4-layer MoS2 slab with the stacking sequence AbA/BaB/AcA/CaC, site order: bottom to top, uppercase = anion; DFT-LDA (remark: not checked against measurements); valence band maximum with respect to the top-surface vacuum level: -5.489 eV; vacuum-aligned CBM (top-side vacuum reference): -4.648 eV
solid Ga2(C12H18N2O2)(Me)4 (C12H18N2O2 has SMILES CC([O-])=CC(C)=NCCN=C(C)C=C(C)[O-]), 1-formula-unit primitive cell of a hypothetical P-1 molecular crystal, packed as in the analogous Al compound; rev-vdW-DF2 (remark: this method missed its lab check on differences between like compounds; this functional's sublimation energies depend on the pseudopotentials); static-lattice sublimation energy: 151.2 kJ mol⁻¹; ΔH_sub(298 K): 145.7 kJ mol⁻¹; static sublimation energy without molecular relaxation: 165.4 kJ mol⁻¹; ΔE_relax (isolated molecule, crystal geometry → optimized geometry): -14.2 kJ mol⁻¹
the gas-phase dissociation SeCl(OEt) → Se(OEt) + Cl; PBE0-D3(BJ)//ωB97X-D3(BJ) (remark: not checked against measurements); energy required to break the bond at T = 0 K: 2.69 eV
near-interface V_O in a SiO2/Si3N4 stack, interface 2, depth 1.4 Å into a-SiO2, first shell of 2 Si, Fermi energy at the a-Si3N4 VBM, molecular O2 as reference; HSE (remark: one site in one model; not checked against measurements); E_form(q = +2): 4.86 eV; E_form(q = +1): 5.55 eV
H-covered CoSi2(110) surface with Co/Si termination (atomic H adlayer), in-plane cell area 1.21 nm²; optB88-vdW//rev-vdW-DF2 (remark: not checked against measurements; the surface itself rearranges; at best metastable in rev-vdW-DF2); E_f per adsorbate at 23.9 nm⁻² (average, referenced to H2(g)): 0.04 eV
a-Si3N4 with 4.3 NH2/nm² and 4.3 NH/nm², reaction N-H* + AlMe3 → N-AlMe2* + CH4 (AlMe3 = trimethylaluminium), at a gas pressure of 10 Pa, in a 1.16 nm² simulation cell; transition-state theory on optB88-vdW//r2SCAN+rVV10 (remark: r2SCAN+rVV10 missed its lab check on sticking probabilities; its edge-sharing tetrahedra may be unusually reactive; one patch of a glass that a learned potential made; the slab has a lower form); Ea(from adsorbed state, 250 °C) in the Arrhenius rate law: 0.89 eV; log10 of the rate constant from the adsorbed state in s⁻¹ at 250 °C: 3.9; log10 of the backward rate constant (s⁻¹) at 250 °C: 1.3; base-10 logarithm of the reactive sticking coefficient, 250 °C: -0.6
the reaction HCN* → CH* + N* on Si/Ti-terminated C54-TiSi2(131) (axes a < b < c); RPBE//rev-vdW-DF2; Ea,app (from the gas-phase reactant): -0.64 eV
Pb (space group Fm-3m, cubic), B step edge (close-packed, triangular microfacet) on the (111) face, vicinal model: unreconstructed (332), single-height steps, terrace width = 16.1 Å; RPBE on rescaled PBEsol geometries (remark: the same calculation in r2SCAN+rVV10 missed its lab check; not converged with the slab's thickness or the k-mesh); energy to form one repeat length of step edge: 55 meV; step energy per unit length: 15.1 meV/Å